Computed values

[r²SCAN] cubic BN (F-43m) with Ge at 1.56% of the N positions and a dopant density of 1.3 × 10²¹ /cm³, periodic array of neutral dopants, at the undoped r2SCAN lattice, site symmetry 3m, no spin-orbit coupling (remark: not checked against measurements; another form is close in energy, and other methods may prefer it): Ge character at the bottom of the conduction band = 2.0 %, exchange splitting of the conduction band minimum (minority minus majority spin) = 0.018 eV